## fluorinated monoclinic HfO₂(-111) surface at a F coverage of 18.3 nm⁻², ligand transfer F* + GaCl3 → Cl* + GaFCl2, which hands Cl to a top Hf atom (originally bonded to 5 F and 3 O), in-plane supercell area: 1.31 nm2
r2SCAN+rVV10 results
remark: not checked against measurements; the starting site has a lower form; the surface is metastable, as it has a lower form
adsorption energy of the unreacted molecule (negative = exothermic): -1.00 eV

## amorphous InGaZnO4 of low density (5.53 g/cm³), O atom (bonded to 1 Ga and 3 Zn; 3.80 Å from the defect) at an O vacancy (charge 0; the missing O was bonded to 1 In, 1 Ga and 1 Zn; nearest metals Zn at 2.2 Å, In at 2.2 Å, Ga at 2.6 Å, Zn at 3.2 Å and Zn at 3.3 Å)
DFT-r2SCAN results
remark: not checked against measurements; a learned potential made the glass; it may ionize in a larger cell; with the core hole its sign may differ
initial-state O 1s core-level binding energy shift relative to the O average in the defect-free film: 0.68 eV
change in the atom's initial-state O 1s binding energy on introducing the defect: 0.17 eV

## TiO₂ in its rutile form, (101) film at +0.5% biaxial strain, space group P1, the ideal rutile cell's axes
r2SCAN+rVV10 results
remark: not checked against measurements; its symmetry isn't settled
length of lattice vector a: 4.596 Å
cell parameter along the b axis: 4.607 Å
c-axis length: 2.947 Å
V/Z: 31.20 Å^3
maximum lattice angle deviation from 90°: 0.4 deg

## Si-doped polar orthorhombic HfO₂ (Pca2₁) with Si on 3.12% of cation sites, no applied stress, Hf₃₁SiO₆₄ quasirandom supercell (one configuration), homogeneous reversal via polar-spacer layer interchange
HSE06 on r2SCAN+rVV10 geometries results
remark: another path to the same state is lower
calculated energy gap (at the transition state): 6.55 eV

## CHOH_ads → COH_ads + H_ads step on the Ru/Si-terminated surface of CsCl-type RuSi(110)
optB88-vdW//rev-vdW-DF2 results
remark: the same calculation in rev-vdW-DF2 missed its lab check
forward barrier Ea,fwd, referenced to the adsorbed reactant: 0.72 eV

## gaseous MoCl2(CO)2, name: dicarbonyldichloromolybdenum
ωB97X-D3(BJ) results
distance from central Mo to ligand Cl: 2.280 Å
distance from central Mo to ligand C: 1.958 Å
C–Mo–C valence angle: 87 deg
∠C–Mo–Cl: 105 deg
Cl–Mo–Cl valence angle: 138 deg

## unimolecular decomposition of AsOBr₃(g) to AsOBr₂(g) and Br(g)
r2SCAN-D4//ωB97X-D3(BJ) results
remark: not checked against measurements
bond dissociation energy D_0: 2.15 eV

## cubic Al₂La intermetallic (space group Fd-3m), vacant lanthanum site
RPBE + dilute-defect thermodynamics with r2SCAN vibrations results
remark: the same calculation in r2SCAN missed its lab check on diffusion in compounds
log₁₀ of the thermal-equilibrium defect concentration per lattice site at 400 °C at exact stoichiometry: -10.0
log10 ceq (per lattice site) at 400 °C, Al-rich by 0.2 at.%: -4.6
log10 ceq (per lattice site) at 400 °C, La-rich by 0.2 at.%: -16.4

## glassy In₂O₃, In atom (bonded to 6 O at 2.08 to 2.51 Å), quenched sample no. 2, free of defects
r2SCAN with semicore states results
remark: such values missed their lab check, which had only other elements; a learned potential made the glass
indium-115 quadrupolar coupling C_Q: 231 MHz

## free pair of neutral lutetium and platinum atoms, lowest-lying state found, unrestricted orbitals
scalar-relativistic r2SCAN results
net number of unpaired spins at a separation of 0.45 Å: 1
net number of unpaired spins at a separation of 0.5 Å: 1
net number of unpaired spins at a separation of 0.7 Å: 3
net number of unpaired spins at a separation of 0.8 Å: 3
net number of unpaired spins at a separation of 0.9 Å: 3
net number of unpaired spins at a separation of 1 Å: 1

## the gas-phase ion-pair formation e⁻ + YO(OH) → YO⁺ + OH⁻ + e⁻
PBE0-D3(BJ)//ωB97X-D3(BJ) results
remark: not checked against measurements
reaction threshold energy from thermochemistry at 0 K: 9.00 eV

## surface reaction N₂O_ads → N₂_ads + O_ads on single-crystal Co(0001)
optB88-vdW//rev-vdW-DF2 results
remark: not checked against measurements
reaction energy with each species adsorbed separately: -2.91 eV

## amorphous multicomponent oxide with In, Ga and Zn cations in a mole ratio of 1:1:2, In atom (neighbours O at 2.07, 2.12, 2.16, 2.26 and 2.40 Å; nearest metal Ga at 2.85 Å; 2.25 Å from the defect) at an O vacancy (charge +1; the missing O was bonded to 1 In and 2 Ga; nearest metals Ga at 1.8 Å, In at 2.3 Å, Ga at 3.0 Å, Zn at 3.1 Å and Ga at 3.4 Å)
HSE06 on r2SCAN geometries results
remark: not checked against measurements; a learned potential made the glass; it may ionize in a larger cell; this method's Ga and In couplings were 30 to 70% too small in two measured radicals; the isotropic part lacks core polarization; this form is never the stable one in HSE06
a_iso(¹¹⁵In): 1199 MHz
smallest-magnitude principal value of the ¹¹⁵In hyperfine tensor: 1160 MHz
¹¹⁵In hyperfine coupling tensor principal component (intermediate in magnitude): 1163 MHz
largest-magnitude eigenvalue of the In-115 hyperfine matrix: 1273 MHz

## gas-phase reaction Al(CH3CH(CH2)CH3)2(Me-amd) → Al(CH3NC(CH2)NCH3)(CH3CH(CH2)CH3) + CH3CH(CH3)CH3, Me-amd: N,N'-dimethylacetamidinate
transition-state theory on CCSD(T)//PBE0-D3(BJ) with Lindemann falloff results
remark: the same calculation in ωB97M-V missed its lab check on main-group rates
log10(k/s⁻¹) at 300 °C and 100 Pa N₂: -11.6

## gas-phase dissociation IrMeCl3 → IrCl3 + CH3
ωB97M-V//ωB97X-D3(BJ) results
remark: not checked against measurements
bond dissociation energy D_0: 2.24 eV

## diamond cubic Si (space group Fd-3m), interstitial Nb, charge 0, spin 1/2, about C3v symmetry, nucleus: Si with 4 Si at 2.31 to 2.40 Å and 1 Nb at 2.52 Å, 2.52 Å from the atom with the most spin
DD-PBE0 on HSE06 geometries results
remark: sensitive to the k-mesh; rough, as it's sensitive to the k-mesh; the isotropic part lacks core polarization
isotropic HFCC of ²⁹Si: 15.2 MHz
anisotropic ²⁹Si hyperfine constant b (A∥ = a + 2b): -1.24 MHz

## hexagonal GaN (gallium nitride) (space group P6₃mc), WZ, isotropic in-plane tensile strain in (10-10), out-of-plane σzz = 0
DFT-r2SCAN results
average biaxial true stress at 12% equibiaxial strain: 31.5 GPa

## uncovered (0001) face of ruthenium, band of the B-Cl stretch of Cl bonded to B and Ru (mixed with the Ru-B stretch of B bonded to two Cl and three Ru; one mode per cell) at the reacting site after the step BCl3 → BCl2* + Cl*, slab model with a cell area of 1.0 nm²
rev-vdW-DF2 results
remark: such values missed their lab check in r2SCAN+rVV10; the product may have lower forms
ν̃_harm: 585 cm-1

## surface reaction CHCHCCCH₂CHC_ads → CCHCH₂CCCHC_ads + H_ads on single-crystal Ir(111)
harmonic transition-state theory on rev-vdW-DF2 results
remark: this method missed its lab check on barriers
log10 of the forward rate constant in s⁻¹ at 200 °C: 5.9
log10 of the forward rate constant in s⁻¹ at 300 °C: 7.2
log10 of the forward rate constant in s⁻¹ at 400 °C: 8.2
log10 of the reverse reaction rate per site in s⁻¹ at unit coverages and 300 °C: 8.3

## amorphous In-Ga-Zn oxide (In:Ga:Zn = 3:1:2), O atom (bonded to 2 In and 1 Ga; 3.10 Å from the defect) at an O vacancy (charge 0; the missing O was bonded to 2 In and 1 Ga; nearest metals Ga at 1.5 Å, In at 1.8 Å, In at 2.5 Å, Ga at 3.4 Å and Zn at 3.5 Å)
DFT-r2SCAN results
remark: such values missed their lab check; a learned potential made the glass
C_Q (e²qQ/h) of ¹⁷O: 5.03 MHz
electric field gradient asymmetry parameter: 0.43

## Mo (space group Im-3m), Mn migration by the vacancy mechanism, path: the lowest for long-range travel, on Mo's site, paired with a vacancy of Mo
DFT-r2SCAN results
remark: a rival form or path lies close; the same calculation in PBEsol missed its lab check
lowest principal component of the activation elastic dipole tensor, transition state minus the orientation average of the ground state (positive if the crystal expands): -5.3 eV
intermediate principal value of the saddle-point elastic dipole tensor relative to the orientation-averaged ground state (positive = expansive): 0.2 eV
largest principal value of the saddle-point elastic dipole tensor relative to the orientationally averaged ground-state dipole tensor (positive for lattice expansion): 1.6 eV

## surface reaction CHCCCH₂CHC_ads → CHCCCHCHC_ads + H_ads on single-crystal Rh(211)
harmonic transition-state theory on r2SCAN+rVV10//rev-vdW-DF2 results
remark: the same calculation in rev-vdW-DF2 missed its lab check on barriers; the slab's lower magnetic state isn't used
log10 of the forward rate constant in s⁻¹ at 200 °C: 4.3
log10 of the forward rate constant in s⁻¹ at 300 °C: 5.8
log10 of the forward rate constant in s⁻¹ at 400 °C: 7.0
log10 of the reverse reaction rate per site in s⁻¹ at unit coverages and 300 °C: 2.7

## orthorhombic barium copper phosphide (Ba₂Cu₃P₄) (space group Ibam), r2SCAN-relaxed structure, c < a < b
DFT-r2SCAN results
areal ballistic conductance for transport normal to the (001) plane: 0.252 ×10¹⁵ S/m²
areal ballistic conductance for transport normal to the (100) plane: 0.275 ×10¹⁵ S/m²
areal ballistic conductance for transport normal to the (010) plane: 0.217 ×10¹⁵ S/m²
areal ballistic conductance for transport normal to the (110) plane: 0.266 ×10¹⁵ S/m²
areal ballistic conductance for transport normal to the (101) plane: 0.277 ×10¹⁵ S/m²
areal ballistic conductance for transport normal to the (011) plane: 0.239 ×10¹⁵ S/m²

## amorphous Ru80N20, melt-quenched, atoms at rest
r2SCAN + Kubo-Greenwood on PBEsol geometries results
remark: this method missed its lab check on glasses; a learned potential made the glass
residual electrical resistivity ρ_res: 109 μΩ-cm